W3Nb3Pt2 in Pmm2 by GGA-PBEsol -> formation energy -0.21 eV atom⁻¹
2H-SrNiO3, pressurized to 6 GPa by r2SCAN+rVV10 -> directionally averaged hole effective mass (harmonic mean) 3.448 m₀
LiFe3C in Pm-3m by PBEsol+SOC -> magnetization M 1.00 Bohr magnetons per atom
La2Pd4GeSb3 in P-4m2 by r²SCAN -> formation energy -0.95 eV atom⁻¹
Sc2Rh4Ag2B in I4/mmm by r²SCAN -> cell volume per atom 14.8 Å³/atom
ordered CdPb2Se1.5S1.5 in P1, in the unit cell of Cd2Hg4Se3S3 by HSE -> calculated band gap Eg 1.79 eV
β-cristobalite SiO2 in I-42d, under biaxial strain of +2.4% in the (100) plane by SCAN+rVV10 -> electron effective mass m* 0.56 m₀ [measured: SiO2 (amorphous): electron mass = 0.5 m_e (film, tunnelling effective mass, thermally grown thin oxide, Fowler-Nordheim tunnelling)]
MnGa2Al6 in P-62m by GGA-PBEsol (remark: without LO-TO splitting) -> highest phonon wavenumber at q = 0 (without LO–TO splitting) 329 1/cm